First-principles data

formula, space group, theory, wavenumber of the lowest-lying optical phonon at the Brillouin zone centre (negative if imaginary) [cm⁻¹]
Ga2Ca2SrAs4, C2/m, PET-OMat-S (machine-learned potential), 70.65